Calculated properties

With r²SCAN, we obtain for a (221)-oriented LaPd surface (Pm-3m) a surface formation energy of 0.88 J/m2. With r²SCAN, we obtain for the (001) surface of TiMo3N (P4/nmm) a surface formation energy of 1.70 J/m2.